{"formula": "In-Ga-Zn oxide (amorphous, 4:1:1 metal atomic ratio)", "case": "O atom (bonded to 1 In, 1 Ga and 1 Zn; 3.96 Å from the defect) at interstitial H (charge +1; as a hydroxyl; nearest metals In at 2.3 Å, In at 2.6 Å, Zn at 2.6 Å, In at 2.6 Å and In at 2.8 Å)", "xc": "r2SCAN meta-GGA", "remark": "not checked against measurements; a learned potential made the glass; without the cell's charged background, about 0.2 eV higher per unit of positive charge; with the core hole its sign may differ", "initial-state O 1s core-level shift (CLS) from the mean O binding energy in the defect-free film [eV]": -0.12, "O 1s binding energy shift in the initial-state approximation, relative to the same atom without the defect [eV]": 0.15}
{"formula": "low-density amorphous InGaZnO₄ (4.75 g/cm³)", "case": "O atom (bonded to 1 In, 1 Ga and 1 Zn at 1.83 to 2.05 Å), defect-free, melt-quenched sample 1", "xc": "HSE06 on r2SCAN geometries", "remark": "such values missed their lab check; a learned potential made the glass", "C_Q(¹⁷O) [MHz]": 4.68}